Simulation summary

TaRh2Al (I4/mmm), (100) slab, 8.1 Å thick layer by r²SCAN → density of states within about 0.2 eV of the Fermi energy 0.665 states/eV per atom
CaGa4O7 (C2/c), substitutional bromine impurity at the oxygen site (BrO) (site 3 of 4), 1-in-14 replacement by r2SCAN+D3(BJ) → computed largest spacing between adjacent energy levels near the Fermi level 3.108 eV, computed gap between the highest occupied and lowest unoccupied levels 0.000 eV
FeCo3Ni2 (P3m1), (11-20) slab, 6.1 Å thick layer by SevenNet-0 (machine-learned potential) → surface formation energy 2.1 J m-2
V3Mo5 (Im-3m) by r2SCAN-L → density of states within about 0.4 eV of the Fermi energy 0.682 states/eV per atom
ordered GeS0.5Te0.5 (R3m), (11-20) slab, 8.0 Å thick layer by PBEsol → computed E_g (direct) 0.819 eV
Fe6Ga (R-3m), (0001) slab, 17.1 Å thick layer by r2SCAN+rVV10 → E_vac − E_F 3.8 eV
Pb5MgTe3Se3 (P4/mmm) by HSE06 → volume per atom 31 Å³/atom
MgBeSi2P4 (I-4), substitutional lead impurity at the silicon site (PbSi) (site 2 of 2), 1-in-10 replacement by HSE06 → computed largest spacing between adjacent energy levels near the Fermi level 1.929 eV, computed gap between the highest occupied and lowest unoccupied levels 1.929 eV
MoPt6Ni5 (Cmmm), neutral platinum-on-nickel antisite defect (PtNi) (site 3 of 3), 36-atom host supercell, chemical potentials taken from the elemental phases by HSE06 (remark: doubtful: it includes the strain energy of another functional's geometry) → energy of formation 0.2 eV
CaMnCl6 (C2) by HISS → computed energy gap 2.3 eV
GaAl5Sb6 (Pmm2), substitutional zinc impurity at the aluminum site (ZnAl) (site 2 of 3), 1-in-10 replacement by PBEsol → R at 589 nm 41.38 %, refractive index at a wavelength of 589 nm 4.448, Im(ñ) at 589 nm 0.818, refractive index at a wavelength of 193 nm 0.758, Im(ñ) at 193 nm 2.128
BaMo3Se3 (P63/m) by TPSS (remark: doubtful: it includes the strain energy of another functional's geometry) → ΔH_f -0.9 eV/atom
MgSn2HgTe4 (P2/m), neutral mercury vacancy (VHg), periodic cell with 32 atoms by HSEsol → density of states within about 0.4 eV of the Fermi energy 0.228 states/eV per atom
CrIrAl2 (Fm-3m), (110) slab, 8.5 Å thick layer by r²SCAN → E_vac − E_F 4.9 eV
LaScAl4 (F-43m) by TM → ΔH_f -0.4 eV/atom
GaAlBi2 (R3m), (11-20) surface, 9.0 Å film by HSE06 → ionization energy 4.5 eV